DFT results

r²SCAN gives WTi2MgN4 (space group P6_3/mmc, no. 194) a bulk modulus B of 248 GPa.
r²SCAN gives Tc2VTi (space group Fm-3m, no. 225) a bulk modulus B of 243 GPa.
r²SCAN gives Hf2BiN (space group P63/mmc) a bulk modulus B of 148 GPa.
r²SCAN predicts that SnAlMoNb4Ti (space group Pmm2, no. 25) has a bulk modulus B of 166 GPa.